DFT results

A Mg atom (in C5H5MgO3; bonded to C, and to 3 O of the surface) of the adsorbed product of the step O-Mg(C5H5)* + O3 → O-Mg(C5H5O3)* (earlier: MgCp2 binds at O-H and loses Cp as CpH) on hydroxylated (111)-oriented MgO slab with 13.1 bridged OH groups per nm² (surface coverage 1.09 nm⁻²) was studied in HSE06 ΔSCF on r2SCAN+rVV10 geometries (remark: its lab check passed, but had no case like this; the product may have lower forms), where its Mg 2p3/2 core-level shift with respect to the substrate line equals 0.66 eV.